SnCu12Sr5Si6Se24 (No. 5)
functional: r²SCANh
calculated E_gap: 1.99 eV

SnTlK3O2F4 (No. 41)
functional: DD-r²SCANH with spin-orbit coupling
calculated E_gap: 5.78 eV

W4VMnSe12 (No. 1)
functional: HSE06
calculated E_gap: 0.00 eV

Si2OCl6 (No. 14)
functional: HSE06
calculated E_gap: 7.19 eV